Computed values

We ran HSEsol on Mg3Cu4CdP4 in Pm and found that its enthalpy of formation is -0.4 eV per atom. We ran r2SCAN on BiNbO4 in P-1 and found that its enthalpy of formation is -2.3 eV per atom. We ran r2SCANh on NaDyCu6O8 in Pm-3 and found that its enthalpy of formation is -1.4 eV per atom. We ran r2SCAN on CoIrAl2 in Fm-3m and found that its enthalpy of formation is -0.8 eV per atom. When Ce2Y2UO10 in R-3m is calculated with r2SCAN, the enthalpy of formation is -3.7 eV per atom. When Be3TeSe2 in P61 is calculated with r2SCAN+rVV10, the enthalpy of formation is -0.7 eV per atom. We ran r2SCAN on B4O3N2 in P31m and found that its enthalpy of formation is -2.0 eV per atom. We ran r2SCAN+U on Na2PdTiO4 in I4/mmm and found that its enthalpy of formation is -1.9 eV per atom. When sodalite-type Sr4Al6O12S is calculated with r2SCAN+rVV10, the enthalpy of formation is -3.3 eV per atom. We ran r2SCAN on TiPbB in Cmmm and found that its enthalpy of formation is -0.5 eV per atom. When kesterite Cu2CdGeS4 in I-4 is calculated with r2SCAN+rVV10, the enthalpy of formation is -0.5 eV per atom. When CaMgAl2Si2N6 in Pc is calculated with r2SCAN, the enthalpy of formation is -1.5 eV per atom. Experimentally, PbO (Pbcm) has a formation enthalpy of -217.8 kJ/mol (298.15 K, yellow form). We ran HSE06+D3 on beta-PbO in Pbcm and found that its enthalpy of formation is -1.0 eV per atom. When LaAcCoAlO6 in P21/m (spin-paired calculation) is calculated with r2SCAN, the enthalpy of formation is -3.1 eV per atom. When BaSiSeS2 in Pnma is calculated with r2SCAN, the enthalpy of formation is -1.4 eV per atom. We ran r2SCAN+rVV10 on SrPmCdF7 in P-1 and found that its enthalpy of formation is -3.8 eV per atom.